First-principles data

Calculations on the recoil ejection of F from the surface of Si0.5Ge0.5(100)-(2×1), with one H on each dimer atom, then modified (H replaced by F: 6.5 per nm²) (kick along the outward normal to the F atom, which has 1 F-Si bond to the surface and is outermost, 1.22 nm² cell at 0 K) with r2SCAN molecular dynamics (remark: not checked against measurements) yield an outward kinetic energy left to the F3Si once it has escaped (estimated after a recoil of 4.939 eV) of 0.13 eV, an outward kinetic energy left to the F3Si once it has escaped (estimated after a recoil of 5.352 eV) of 0.29 eV, an outward kinetic energy left to the F3Si once it has escaped (estimated after a recoil of 6.285 eV) of 0.57 eV, an outward kinetic energy left to the F3Si once it has escaped (estimated after a recoil of 7.786 eV) of 0.92 eV, an outward kinetic energy left to the F3Si once it has escaped (estimated after a recoil of 8.666 eV) of 0.99 eV and an outward kinetic energy left to the F once it has escaped (estimated after a recoil of 9.646 eV) of 0.62 eV.